Computed values

compound  symmetry  system  theory  remark  result  observed
HfTaNbC3  P3m1  Ti substituting for Hf, 1 in 4  PBE  -  cell parameter a 3.190 Å; cell parameter along the c axis 7.811 Å; average distance from the impurity site to the 6 nearest atoms 2.246 Å; volumetric strain based on volume per atom -1.438 %  -
cubic Li  Fm-3m, no. 225  -  PBEsol  -  cell parameter a 4.311 Å; density 0.575 g/cc; mean nearest-neighbour (NN) spacing 3.048 Å; shortest interatomic distance 3.048 Å  a = 4.379 Å (β, fcc), density = 0.5445 g/cm³ (ccp, 78 K)
tetragonal MoWN  I4₁md, no. 109  point defect B_N, 25% B  PBEsol  -  cell parameter a 4.263 Å; cell parameter along the c axis 7.955 Å; average distance from the impurity site to the 6 nearest atoms 2.130 Å; volumetric strain based on volume per atom 1.631 %  -
trigonal Pb₂TiS₆  P-3m1, no. 164  -  PBE+D3(BJ)  -  cell parameter a 3.683 Å; cell parameter along the c axis 16.92 Å  -
Sb3GaSeS3Te2  Cm  -  r²SCAN+D3(BJ)  -  cell parameter a 18.82 Å; lattice constant b 3.944 Å; cell parameter along the c axis 7.256 Å; density 5.370 g/cc; mean nearest-neighbour (NN) spacing 2.624 Å; conventional unit-cell parameter β 96.38 °  -
3C-SiC  -  -  r2SCAN  -  cell parameter a 4.355 Å; density 3.224 g/cc; mean nearest-neighbour (NN) spacing 1.886 Å; mean separation ⟨d⟩ between carbon and its 4 closest neighbors 1.886 Å  a = 4.348 Å (cubic), density = 3.21 g/cm³ (β (3C), 293 K)
InGaO3  Cm  F substituting for O (next to 2 Ga), 1 in 18  PBE  -  cell parameter a 13.18 Å; lattice constant b 3.302 Å; cell parameter along the c axis 6.155 Å; average distance from the impurity site to the 2 nearest atoms 2.062 Å; volumetric strain based on volume per atom 3.275 %  -
hexagonal WSeTe  P-6m2, no. 187  point defect Ta_W (next to 6 Te), 25% Ta  rev-vdW-DF2  -  cell parameter a 3.423 Å; cell parameter along the c axis 13.73 Å; average distance from the impurity site to the 6 nearest atoms 2.791 Å; volumetric strain based on volume per atom 1.275 %  -
PtZrHfS₆  -  2D slab  PBE  -  cell parameter a 6.175 Å; out-of-plane distance between the outermost atoms 2.903 Å  -
monoclinic GeSb₂Te₄  C2/m, no. 12  -  r2SCAN  doubtful: the k-mesh, or the interpolation on it, may be too coarse  cell parameter a 7.376 Å; lattice constant b 4.339 Å  -
monoclinic AlB₅N₆  Cm, no. 8  point defect C_N (site 3 of 6), 1 in 24  LDA  -  cell parameter a 13.84 Å; lattice constant b 2.611 Å; cell parameter along the c axis 4.319 Å; average distance from the impurity site to the 4 nearest atoms 1.609 Å; volumetric strain based on volume per atom 0.509 %  -
monoclinic Al₅Cu  P2/m, no. 10  -  LDA  -  cell parameter a 4.816 Å; lattice constant b 2.793 Å; cell parameter along the c axis 6.653 Å; density 3.684 g/cc; mean nearest-neighbour (NN) spacing 2.676 Å; conventional unit-cell parameter β 91.62 °  -